With r2SCAN+rVV10, we obtain for La2PdZn (P21/m) an electronic density of states near the Fermi level (within about 0.4 eV) of 0.900 states/eV per atom. Calculations on Rh2Al2Ge (C2/m) with vdW-DF-cx yield an electronic density of states near the Fermi level (within about 0.4 eV) of 0.428 states/eV per atom. With DFT (PBEsol), we obtain for MgCo (Fd-3m) an electronic density of states near the Fermi level (within about 0.4 eV) of 1.027 states/eV per atom, an electron spin polarization in an energy window around E_F of -39.72 % and a highest spin moment of any atom of 1.445 μB. With r2SCAN meta-GGA, we obtain for a zirconium dopant on a niobium site in HfTaNb (P3m1) (1 in 9) an electronic density of states near the Fermi level (within about 0.4 eV) of 1.182 states/eV per atom. Calculations on a neutral missing iridium atom in Ca5Ir2Bi (Fmmm) (32-atom cell) with N12 yield an electronic density of states near the Fermi level (within about 0.4 eV) of 0.490 states/eV per atom. Calculations on the neutral silver self-interstitial in Au3Ag2 (I4/mmm) (25-atom cell) with r2SCAN+SOC yield an electronic density of states near the Fermi level (within about 0.4 eV) of 0.245 states/eV per atom. With MVS, we obtain for an aluminum dopant on a boron site in CaYB2O6 (R-3) (1 in 8) an electronic density of states near the Fermi level (within about 0.4 eV) of 0.527 states/eV per atom. Calculations on Ag4CuIn3 (P3m1) with r2SCAN+D3(BJ)-ATM yield an electronic density of states near the Fermi level (within about 0.4 eV) of 0.279 states/eV per atom. With DFT-LDA, we obtain for the neutral palladium self-interstitial in Y3PdZn3Si2 (P31m) (27-atom cell) an electronic density of states near the Fermi level (within about 0.4 eV) of 0.432 states/eV per atom. With HSE06 hybrid DFT, we obtain for a neutral niobium-on-hafnium antisite defect (site 1 of 2) in TiHf2NbO8 (Cmm2) (24-atom cell) an electronic density of states near the Fermi level (within about 0.4 eV) of 0.045 states/eV per atom, an electron spin polarization in an energy window around E_F of 31.42 %, a cell spin magnetic moment of 1 μB and a highest spin moment of any atom of 0.694 μB. Calculations on a neutral copper-on-iridium antisite defect in Mg4IrCu3 (P4/mmm) (32-atom cell) with vdW-DF-cx yield an electronic density of states near the Fermi level (within about 0.4 eV) of 0.350 states/eV per atom. Calculations on a tin dopant on a silicon site (12-fold site) in Cr2Nb2C3Si (P3m1) (25% Sn) with DFT (PBEsol) (remark: doubtful) yield an electronic density of states near the Fermi level (within about 0.4 eV) of 0.675 states/eV per atom, an electron spin polarization in an energy window around E_F of 17.02 %, a cell spin magnetic moment of 5.694 μB and a highest spin moment of any atom of 1.385 μB.